Simulation summary

Compound & Space group & Method & Remark & Formation energy [eV per atom] & experiment \\
\hline
tetragonal AuIn2 & P4/nmm & PET-OMat-S (machine-learned potential) & doubtful: it relaxed to a cell whose proportions differ from the given one's by over 8% & -0.1 & AuIn2 (Fm-3m): formation enthalpy -18 kcal/mol (298.15 K) \\